| formula | functional | remark | result |
|---|---|---|---|
| isolated Cr atom on suspended defect-free single-layer 2H-WSe2, strained 6% biaxially in tension | HSE06+rVV10 on r2SCAN+rVV10 geometries | the same calculation in r2SCAN+rVV10 missed its lab check; the top is a crossing of two electronic states | transition-state energy for penetration relative to the free atom -0.31 eV |
| one Cr adatom on free-standing monolayer 1H-MoS2 with two S vacancies, one per face at the closest possible separation, under 2% biaxial tensile strain | r2SCAN+rVV10 | this method missed its lab check; the top is a crossing of two electronic states | transition-state energy for penetration relative to the free atom -0.55 eV; energy relative to bulk Cr at the transition state for passing through 3.20 eV; energy change from an adatom on the pristine sheet to the transition state for crossing the sheet 0.96 eV |
| single Zr atom on freestanding graphene with a divacancy reconstructed into three pentagons and three heptagons | HSE06+rVV10 on r2SCAN+rVV10 geometries | the same calculation in r2SCAN+rVV10 missed its lab check | transition-state energy for penetration relative to the free atom -0.22 eV; energy change from an adatom on the pristine sheet to the transition state for crossing the sheet 1.79 eV |
| one Si atom on free-standing monolayer h-BN with a single B vacancy | r2SCAN+rVV10 | r2SCAN+rVV10 missed the one such barrier measured | transition-state energy for permeation relative to the free atom -9.61 eV; energy at the highest point of the path through the sheet, relative to an adatom on the pristine sheet -8.86 eV |